{"formula": "MgPt2Ga2", "sg": "P-3m1", "case": "(01-11) surface plane", "xc": "r²SCAN", "remark": "on (01−11), next to Pt", "dissociative chemisorption energy of H2 with fragments on neighbouring sites at the r²SCAN level [eV]": -0.33}